Simulation summary

At the DFT (r2SCAN) level, UAl3 (space group Pm-3m) (+2.25% uniaxial strain along [001], other dimensions held) (remark: not the ground state) shows a calculated electronic band gap of 0.00 eV. When unstrained UAl3 (Pm-3m) is measured, the band gap is 0 eV (a metal, no gap).
According to DFT (r2SCAN), PbCd4Se5 (space group Imm2, no. 44) has a hole effective mass m_h* harmonically averaged over directions of 2.294 m_0.